Formula & Symmetry & Case & Theory & Remark & Result \\
\hline
Ge2STe & Cm & (001) in-plane biaxial strain of -2% & SevenNet-0 (machine-learned potential) & - & energy relative to the unstrained cell 1.534 meV/atom; mean in-plane stress, positive in tension -0.436 GPa \\
Ruddlesden–Popper K2NiF4 & - & sheared by +1.5% between the [100] and [001] axes & SevenNet-0 (machine-learned potential) & - & energy relative to the unstrained cell 0.172 meV/atom; shear stress 0.232 GPa \\
Co3Ni3Cd2N2 & Pmmm & +4.5% strain along [100], no Poisson relaxation & PET-OMat-S (machine-learned potential) & - & energy relative to the unstrained cell 19.15 meV/atom; uniaxial stress, positive in tension 11.27 GPa \\
AlB2-type TaB2 & P6/mmm & (0001) in-plane biaxial strain of +0.75% & PET-OMat-S (machine-learned potential) & - & energy relative to the unstrained cell 1.819 meV/atom; mean in-plane stress, positive in tension 4.178 GPa \\
Cd2PI & R3m & (0001) in-plane biaxial strain of -1.5% & DFT-PBEsol & - & energy relative to the unstrained cell 4.799 meV/atom; mean in-plane stress, positive in tension -1.627 GPa \\
CuSe & Cmcm & +1.6% biaxial strain in the (001) plane & PET-OMAD-S (machine-learned potential) & - & energy relative to the unstrained cell 5.455 meV/atom; mean in-plane stress, positive in tension 2.780 GPa \\
In5PAs4 & I-4m2 & uniaxially strained by +1.5% along [110] & DFT (LDA) & - & energy relative to the unstrained cell 0.977 meV/atom; uniaxial stress, positive in tension 0.796 GPa \\
Al8BC5 & R-3m & uniaxially strained by -0.8% along [0001] & PET-OMat-S (machine-learned potential) & - & energy relative to the unstrained cell 0.735 meV/atom; uniaxial stress, positive in tension -2.449 GPa \\
Pt2GeSi & Pmn21 & (010) in-plane biaxial strain of -1% & SevenNet-l3i5 (machine-learned potential) & - & energy relative to the unstrained cell 1.022 meV/atom; mean in-plane stress, positive in tension -1.018 GPa \\
SnMgSTe & R3m & (0001) in-plane biaxial strain of -1% & r2SCAN+rVV10 & - & energy relative to the unstrained cell 1.416 meV/atom; mean in-plane stress, positive in tension -0.905 GPa \\
δ-MoN & P63mc & (0001) in-plane biaxial strain of -0.5% & MACE-MPA-0 (machine-learned potential) & doubtful & energy relative to the unstrained cell 0.955 meV/atom; mean in-plane stress, positive in tension -3.548 GPa \\
TaMoSe2Te2 & P-6m2 & (0001) in-plane biaxial strain of +3.6% & rev-vdW-DF2 & doubtful & energy relative to the unstrained cell 21.50 meV/atom \\
Se5Te & C2 & +3% biaxial strain in the (010) plane & PBE+D3(BJ) & - & energy relative to the unstrained cell 9.614 meV/atom; mean in-plane stress, positive in tension 1.960 GPa \\
SnSb2Te4 & - & isolated sheet, +3% in-plane uniaxial strain perpendicular to the shortest lattice vector & PET-MAD-S 1.6 (machine-learned potential) & - & energy relative to the unstrained cell 3.417 meV/atom; uniaxial stress, positive in tension 1.547 N/m \\
BaSrGa4Te8 & C2 & uniaxially strained by -0.75% along [001] & DFT-PBEsol & - & energy relative to the unstrained cell 0.239 meV/atom; uniaxial stress, positive in tension -0.265 GPa \\
FeNi7 & Cmmm & +2.4% strain along [001], no Poisson relaxation & EAM (force field) & - & energy relative to the unstrained cell 5.565 meV/atom; uniaxial stress, positive in tension 6.452 GPa \\
K2SbNbO6 & Pm & sheared by +4.5% between the [100] and [010] axes & DFT-r2SCAN & - & energy relative to the unstrained cell 8.789 meV/atom; shear stress 4.802 GPa \\
CdZn2SSe2 & Cm & uniaxially strained by -0.5% along [100] & DFT-PBEsol & - & energy relative to the unstrained cell 0.136 meV/atom; uniaxial stress, positive in tension -0.379 GPa \\
WMoS2Se2 & P-6m2 & (0001) in-plane biaxial strain of +0.5% & PBEsol+D3(BJ)-ATM & - & energy relative to the unstrained cell 0.771 meV/atom; mean in-plane stress, positive in tension 1.377 GPa \\
Hf2ZrTiO8 & P2 & +0.8% uniaxial strain along [001] & DFT-PBEsol & - & energy relative to the unstrained cell 0.229 meV/atom; uniaxial stress, positive in tension 0.700 GPa \\
ScAlO3 & R32 & uniaxially strained by +1.2% along [0001] & PET-OMat-S (machine-learned potential) & - & energy relative to the unstrained cell 1.199 meV/atom; uniaxial stress, positive in tension 3.058 GPa \\
Rb2FBr & P4/mbm & uniaxially strained by -1% along [100] & DFT-r2SCAN & - & energy relative to the unstrained cell 0.262 meV/atom; uniaxial stress, positive in tension -0.275 GPa \\
In2Ga2SeTe3 & Fmm2 & (100) in-plane biaxial strain of +1.5% & MACE-MPA-0 (machine-learned potential) & - & energy relative to the unstrained cell 1.280 meV/atom; mean in-plane stress, positive in tension 0.430 GPa \\
Cd4Te3Se & P-43m & (111) in-plane biaxial strain of -1.5% & PBE+D3(BJ) & - & energy relative to the unstrained cell 3.208 meV/atom; mean in-plane stress, positive in tension -1.026 GPa \\
Zr3HfO8 & Amm2 & -0.75% biaxial strain in the (001) plane & MACE-MPA-0+D3(BJ) (machine-learned potential) & - & energy relative to the unstrained cell 2.181 meV/atom; mean in-plane stress, positive in tension -4.127 GPa \\
LiNbO3-type InFeO3 & R3c & -1% biaxial strain in the (11-20) plane & DFT-PBEsol & not the ground state; doubtful & energy relative to the unstrained cell 1.613 meV/atom; mean in-plane stress, positive in tension -2.156 GPa \\
Na4AsBr & I4/mmm & (001) in-plane biaxial strain of -2% & DFT (LDA) & - & energy relative to the unstrained cell 3.418 meV/atom; mean in-plane stress, positive in tension -1.033 GPa \\
Ti3V2CN4 & R3m & sheared by +1.8% between the [0001] and [1-100] axes & PET-MAD-S 1.6 (machine-learned potential) & - & energy relative to the unstrained cell 1.740 meV/atom; shear stress 3.402 GPa \\
CdZnO2 & P3m1 & -2.25% biaxial strain in the (0001) plane & PET-OMAD-S (machine-learned potential) & - & energy relative to the unstrained cell 6.266 meV/atom; mean in-plane stress, positive in tension -3.166 GPa \\
YLuO3 & P3m1 & (0001) plane strained biaxially by -3%, remaining dimensions unchanged & DFT-r2SCAN & doubtful & energy relative to the unstrained cell 35.76 meV/atom \\
PrBiTe2Cl2 & P4mm & +1% uniaxial strain along [110] & PBE+D3(BJ) & doubtful: the cells may be in different spin or electronic states, so their differences needn't come from the stated change & energy relative to the unstrained cell -31.10 meV/atom; uniaxial stress, positive in tension 0.871 GPa \\
mullite-type Bi2Al4O9 & - & (001) plane strained biaxially by -2.25%, remaining dimensions unchanged & PET-OMat-S+D3(BJ) (machine-learned potential) & - & energy relative to the unstrained cell 11.76 meV/atom; mean in-plane stress, positive in tension -7.356 GPa \\